| formula | symmetry | case | theory | remark | result |
|---|---|---|---|---|---|
| antiperovskite Ca3BiN | Pm-3m | (110) surface | r²SCAN | - | ionisation energy 2.0 eV |
| Ba3Te4O11 | P-1 | - | r²SCAN+rVV10 | - | bulk elastic modulus 38 GPa |
| Mn2FeAl3 | P4/mmm | - | r²SCAN | - | bulk elastic modulus 123 GPa |
| Sr4NiTaO8 | Cmmm | - | r²SCAN+U | the magnetic order is undecided | magnetization M 0.1 μB per atom |